Calculated properties

gaseous SiS2, name: silicon disulfide
functional: PBE0-D3(BJ)//ωB97X-D3(BJ)
vertical ionisation energy (VIE): 10.19 eV
first adiabatic ionization energy: 10.14 eV

gaseous MgMe2, name: dimethylmagnesium
functional: B2GP-PLYP-D3(BJ)//ωB97X-D3(BJ)
remark: not checked against measurements
vertical ionisation energy (VIE): 8.65 eV
first adiabatic ionization energy: 8.22 eV

gaseous PtF, name: platinum monofluoride
functional: ωB97M-V//ωB97X-D3(BJ)
remark: not checked against measurements; includes a large, rough spin-orbit shift
vertical ionisation energy (VIE): 9.96 eV

gaseous PbH2, name: lead dihydride
functional: PBE0-D3(BJ)//ωB97X-D3(BJ)
remark: not checked against measurements
vertical ionisation energy (VIE): 8.95 eV
adiabatic IE to a weakly bound cationic complex of fragments: 6.77 eV
electron affinity (vertical): 1.02 eV
electron affinity E(optimized neutral) − E(optimized anion): 1.06 eV
anion VDE: 1.05 eV

gaseous Mo(CO)2, name: dicarbonylmolybdenum
functional: ωB97M-V//ωB97X-D3(BJ)
remark: a ground state's spin is unsure
vertical ionisation energy (VIE): 7.27 eV
first adiabatic ionization energy: 6.62 eV

gaseous BeF2, name: beryllium difluoride
functional: PBE0-D3(BJ)//ωB97X-D3(BJ)
remark: not checked against measurements
vertical ionisation energy (VIE): 14.73 eV
first adiabatic ionization energy: 14.57 eV

gaseous ReO3H, name: hydridotrioxorhenium
functional: B2GP-PLYP-D3(BJ)//ωB97X-D3(BJ)
remark: not checked against measurements; spin-contaminated
vertical ionisation energy (VIE): 12.84 eV

gaseous SnS, name: tin monosulfide
functional: CCSD(T)//ωB97X-D3(BJ)
remark: not checked against measurements
vertical ionisation energy (VIE): 9.56 eV
first adiabatic ionization energy: 9.24 eV
electron affinity (vertical): 0.77 eV
electron affinity E(optimized neutral) − E(optimized anion): 0.93 eV
anion VDE: 0.94 eV

gaseous RuOF2, name: difluorooxoruthenium
functional: PBE0-D3(BJ)//ωB97X-D3(BJ)
remark: not checked against measurements
vertical ionisation energy (VIE): 10.66 eV
electron affinity (vertical): 2.16 eV
electron affinity E(optimized neutral) − E(optimized anion): 2.57 eV
anion VDE: 2.71 eV

gaseous MgEtCl, name: chloro(ethyl)magnesium
functional: r2SCAN-D4//ωB97X-D3(BJ)
remark: not checked against measurements
vertical ionisation energy (VIE): 8.91 eV
first adiabatic ionization energy: 8.24 eV
electron affinity E(optimized neutral) − E(optimized anion): 0.67 eV
anion VDE: 1.19 eV

gaseous BH3(PH3), name: trihydrido(phosphine)boron
functional: B2GP-PLYP-D3(BJ)//ωB97X-D3(BJ)
remark: not checked against measurements
vertical ionisation energy (VIE): 11.15 eV
first adiabatic ionization energy: 9.44 eV

gaseous WH2Cl2, name: dichlorodihydridotungsten
functional: PBE0-D3(BJ)//ωB97X-D3(BJ)
remark: not checked against measurements
vertical ionisation energy (VIE): 8.49 eV
first adiabatic ionization energy: 8.18 eV
electron affinity (vertical): 1.39 eV
electron affinity E(optimized neutral) − E(optimized anion): 1.75 eV
anion VDE: 2.20 eV

gaseous CrCl3, name: chromium trichloride
functional: ωB97M-V//ωB97X-D3(BJ)
remark: not checked against measurements; unsure, as CCSD(T) disagrees; spin-contaminated
vertical ionisation energy (VIE): 10.69 eV

gaseous RuCl2(NH2), name: amidodichlororuthenium
functional: ωB97M-V//ωB97X-D3(BJ)
remark: not checked against measurements
vertical ionisation energy (VIE): 8.87 eV
first adiabatic ionization energy: 8.76 eV
electron affinity E(optimized neutral) − E(optimized anion): 2.66 eV
anion VDE: 3.02 eV

gaseous AuBr, name: gold monobromide
functional: r2SCAN-D4//ωB97X-D3(BJ)
remark: not checked against measurements; includes a large, rough spin-orbit shift
vertical ionisation energy (VIE): 9.77 eV
first adiabatic ionization energy: 9.78 eV

gaseous GeEt, name: ethylgermanium
functional: B2GP-PLYP-D3(BJ)//ωB97X-D3(BJ)
remark: not checked against measurements
vertical ionisation energy (VIE): 6.93 eV
first adiabatic ionization energy: 6.82 eV
electron affinity (vertical): 0.76 eV
electron affinity E(optimized neutral) − E(optimized anion): 0.80 eV
anion VDE: 0.84 eV